Computed values

crystal; space group; case; functional; computed Eg [eV]
GaAlNP(110) surface; Pmc2₁, orthorhombic; 15.2 Å thin film; hybrid DFT (HSE06); 1.8
Pb₄CdS₅(110) surface; I4, tetragonal; 19.4 Å thin film; r²SCAN+rVV10+SOC; 1.1